Calculated properties

With DFT (r2SCAN), we obtain for an ordered alloy with boron at a site fraction x = 1/8 on the aluminum sublattice of aluminum nitride (AlN) in P63mc (hexagonal wurtzite, P3m1-symmetric Al7BN8 cell with no net charge, stretched along [0001], free of lateral and shear stress) (remark: the structure may change to another form before the highest stress) a distance between the B-N neighbours that the load stretches most (at 14.4% tensile strain) of 3.015 Å, a distance between the B-N neighbours that the load stretches most (at 14.7% tensile strain) of 3.044 Å, a distance between the B-N neighbours that the load stretches most (at 15.3% tensile strain) of 3.086 Å, a distance between the B-N neighbours that the load stretches most (at 16.6% tensile strain) of 3.094 Å, a distance between the B-N neighbours that the load stretches most (at 17.8% tensile strain) of 3.132 Å and a distance between the B-N neighbours that the load stretches most (at 18.4% tensile strain) of 3.159 Å.

Calculations on the product complex of the gas-phase protolysis NbCp(CO)4 + CH3OH → Nb(CH3O)(CO)4 + CpH (calculated as a singlet) with PW6B95-D3(BJ)//ωB97X-D3(BJ) (remark: not checked against measurements) yield an enthalpy at 298 K relative to the separated reactants of 102.4 kJ/mol.

With r²SCAN+rVV10, we obtain for the reaction In-O-H* + InMe3 → In-O-InMe2* + CH4 (next cycle's ligand exchange; following O-H* + InMe3 → O-InMe2* + CH4 and then O-InMe2* + H2O → O-InMe(OH)* + CH4 and then O-InMe(OH)* + H2O → O-In(OH)2* + CH4; the grafted In is bonded to one O and one OH of the surface) on α-cristobalite SiO2(101) with 4.9 single silanols per nm² (1.63 nm² cell) (remark: other bonds change too; the reference surface relaxed to a lower form; the starting fragment isn't quite the equation's) a zero-point correction to the reaction energy (from the separated reactants to the separated products) of 0.01 eV.

Calculations on the reaction AlH3(N(CH3)3)* → AlH3* + N(CH3)3* on Ru(0001) precovered with 2.5 acac per nm² (1.59 nm² cell, acac: acetylacetonate) with optB88-vdW//rev-vdW-DF2 (remark: the same calculation in rev-vdW-DF2 missed its lab check on clean surfaces' barriers; the barrier may be too high, as the path starts above the reactants' lowest state; only an estimate, as no saddle converged) yield an activation barrier from the adsorbed reactant of 1.81 eV and an energy of the transition state relative to the gas-phase reactant of -1.48 eV.

Calculations on electron-impact ionization of gaseous WCl5(py) with loss of a neutral Cl atom, giving the WCl4(py)⁺ cation and 2 outgoing electrons (py: pyridine) with PBE0-D3(BJ)//ωB97X-D3(BJ) (remark: not checked against measurements) yield a thermochemical threshold energy at 0 K of 10.01 eV.

Calculations on one B atom captured by the C monovacancy in dimolybdenum carbide (Mo2C) in Pbcn (B at a site neighboring 6 Mo) with PBEsol on rescaled r²SCAN geometries (remark: not checked against measurements) yield a binding energy of interstitial B to the vacancy (positive if they attract, without zero-point energy) of 1.69 eV and a binding energy of interstitial B to the vacancy (positive if they attract, with zero-point energy from r2SCAN) of 1.68 eV.

Calculations on an O atom (bonded to 2 In and 1 Ga; 2.84 Å from the defect) at an O vacancy (charge 0; the missing O was bonded to 2 In and 1 Ga; nearest metals In at 1.4 Å, Ga at 1.8 Å, In at 2.9 Å, In at 3.3 Å and Zn at 3.5 Å) in a-In–Ga–Zn–O with cation ratio In:Ga:Zn = 3:1:1 with DFT (r2SCAN) (remark: not checked against measurements; a learned potential made the glass; includes a lasting rearrangement of the glass; with the core hole its sign may differ) yield an initial-state O 1s binding-energy shift (relative to its element's mean in the defect-free film) of 0.14 eV and an initial-state O 1s binding-energy shift (relative to the same atom without the defect) of 0.06 eV.

With B2GP-PLYP-D3(BJ)//ωB97X-D3(BJ), we obtain for the gas-phase dissociative ionization e⁻ + RhCp(CO)(thf) → RhCp(CO) + THF⁺ + 2 e⁻ (thf: tetrahydrofuran) (remark: not checked against measurements; a ground state's spin is unsure) a thermochemical threshold energy at 0 K of 10.42 eV.

With hybrid DFT (HSE06), we obtain for substitutional indium on the zinc site adjacent to the zinc vacancy in zincite (zinc oxide) (charge-state-specific ground-state geometry) (remark: not checked against measurements) a relaxation volume (charge +1, Fermi level at the valence band top) of 11.3 Å³, a relaxation volume (charge +1, Fermi level at the conduction band bottom) of 13.9 Å³, a slope of the formation energy with tensile biaxial strain in the (001) plane (charge +1, Fermi level at the valence band top) of -166 meV/%, a slope of the formation energy with tensile strain under uniaxial stress along [100] (charge +1, Fermi level at the valence band top, minimum over orientations) of -49 meV/% and a slope of the formation energy with tensile strain under uniaxial stress along [100] (charge +1, Fermi level at the valence band top, maximum over orientations) of -46 meV/%.

With DFT-PBEsol, we obtain for the hafnium interstitial in c-boron arsenide (at the global minimum of its migration energy profile) (remark: not checked against measurements) a relaxation volume (charge +2, Fermi level at the valence band top) of 26.6 Å³ and a relaxation volume (charge +2, Fermi level at the conduction band bottom) of 24.4 Å³.

With rev-vdW-DF2, we obtain for adsorbed Zr(CH2) on the Al-terminated ZrAl3(110) slab in the D0₂₃ structure a shortest bond from adsorbate Zr to surface Al of 2.62 Å, a shortest bond from adsorbate Zr to surface Zr of 3.68 Å, a shortest bond from adsorbate C to surface Al of 2.12 Å, a Zr-C bond length within the adsorbate of 2.23 Å, a Zr-H bond length within the adsorbate of 2.24 Å and a longest C-H bond length within the adsorbate of 1.13 Å.

Calculations on the gas-phase oxidative addition Pt(CH3)2(cod) + HBr → PtH(CH3)2(cod)Br (cod: 1,5-cyclooctadiene) with PBE0-D3(BJ)//ωB97X-D3(BJ) (remark: the same calculation in ωB97M-V missed its lab check on transition metals' reaction enthalpies; the path may end in a higher isomer of the product) yield a reaction enthalpy at 298 K of -28.1 kJ/mol.

Calculations on antipolar orthorhombic (Pbca) Hf0.75Zr0.25O2 with Mg on 6.25% of the cation sites and compensating vacancies on 3.12% of the O sites (stress-free, one quasi-random Hf23Zr7Mg2O62 cell) with r²SCAN+rVV10 yield a mean Bader charge of Mg of 1.77 e, a mean Bader charge of Hf of 2.73 e, a mean Bader charge of Zr of 2.68 e and a mean Bader charge of O of -1.37 e.

Calculations on substitutional calcium on the yttrium site adjacent to substitutional hafnium on the yttrium site in cubic yttrium oxide in Ia-3 (net charge 0, two Y sites with Y–O bond lengths of 2.25–2.33 Å (×6) and 2.28 Å (×6) respectively) with DFT (r2SCAN) yield a Bader charge of Y (one atom 3.3 Å from the defect's centre) of 2.20 e, a Bader charge of O (one atom 3.7 Å from the defect's centre) of -1.44 e, a Bader charge of O (mean over 2 atoms 3.9 Å from the defect's centre) of -1.46 e, a Bader charge of Y (one atom 4.6 Å from the defect's centre) of 2.20 e and a Bader charge of Y (one atom 5.2 Å from the defect's centre) of 2.20 e.

Calculations on a C atom (bonded to 3 H and N; C-N 1.45 Å) of intact adsorbed Zr(NEtMe)4 on monoclinic ZrO2(-111) hydroxylated to 4.5 bridged OH groups/nm² (surface concentration Γ = 0.75 nm⁻²) with r²SCAN on r²SCAN+rVV10 geometries (remark: a bond of the surface opens) yield a Bader charge of C (ground state) of 0.39 e, a Bader charge of C (with the core hole, counting its charge) of -0.75 e and an adsorbate's gain of Bader electrons with the core hole (which overstates the charge transfer) of 0.17.

With PBEsol ΔSCF on r²SCAN+rVV10 geometries, we obtain for a surface O atom (bonded to 3 Hf; 3.2 Å below the adsorbate-free surface's top heavy atom) beside intact adsorbed AlMe2(OiPr) on fluorinated monoclinic HfO2(-111), with 18.3 F per nm² (coverage 0.76 per nm²) (remark: its lab check passed, but had no case like this; the surface is metastable, as it has a lower form; a bond of the surface opens) a core-level O 1s binding energy (from the vacuum level of the adsorbate-free surface, calibrated to one measured line) of 537.61 eV and a core-level O 1s binding-energy shift (relative to the substrate's own line) of -0.22 eV.